ordered Mg₀.₇₅Zn₀.₂₅O [No. 25]; MACE-MPA-0 (machine-learned potential); cell volume per atom: 11 Å^3/atom
Ge2PtS6 [C2/m]; rVV10; ⟨d⟩ from the Ge site to its 6 NNs: 2.463 Å
CSi₁₁ [No. 115]; PET-OMat-S (machine-learned potential); cell volume per atom: 18 Å^3/atom
BiCuO₂ [No. 194]; DFT-PBEsol; cell volume per atom: 17 Å^3/atom
GaPOS₃ [No. 1], uniaxially strained by +1.2% along [001]; DFT-HSE06; calculated electronic band gap: 4.2 eV
WTi₅N₃ [No. 156], cell parameters taken from WMo₅N₃; DFT-PBEsol; density of states within about 0.2 eV of the Fermi energy: 0.892 states/eV per atom
Ba₃MoO₆ [No. 12]; DFT (LDA); calculated electronic band gap: 2.0 eV
K₃LuNb₂O₈ [No. 164]; DFT-HSE06; calculated smallest direct gap: 6.071 eV
BiTeF [R-3m]; DFT-PBEsol (remark: without LO-TO splitting); ω_max(Γ): 371 cm⁻¹
YHfCu₄ [No. 123]; DFT-HSE06 (remark: doubtful: it includes the strain energy of another functional's geometry); heat of formation: -0.1 eV atom⁻¹
Nb₂Ta₂GeSi [No. 99]; BEEF-vdW (remark: doubtful: the cell is unstable against strain in DFT); c11: 197.1 GPa; c12: 234.3 GPa; c13: 102.2 GPa; c33: 366.5 GPa; c44: 68.09 GPa
Be₂Zn₂Se₃Te [No. 160]; DFT-r2SCAN; frequency of the lowest Γ-point optical mode (negative values denote imaginary frequencies): 40.67 cm⁻¹